| Compound | Symmetry | Case | Method | Remark | Result |
|---|---|---|---|---|---|
| hexagonal Na₂LiBiO₄ | P6̄m2 | - | SevenNet-l3i5 (machine-learned potential) | - | formation energy -1.11 eV/atom |
| trigonal Mg₄GeSiO₈ | P3m1 | - | GGA-PBEsol | - | formation energy -2.63 eV/atom |
| tetragonal Sr₂TiMnO₆ | P4/mmm | -1% uniaxial strain along [100] | PET-OMat-S (machine-learned potential) | not the ground state | atomic volume 11.9 Å³/atom |
| orthorhombic HfZr₃O₈ | Amm2 | -1.5% uniaxial strain along [001] | PET-MAD-S 1.6 (machine-learned potential) | - | elastic strain energy 2.312 meV atom⁻¹; axial stress under uniaxial loading (tensile positive) -4.544 GPa |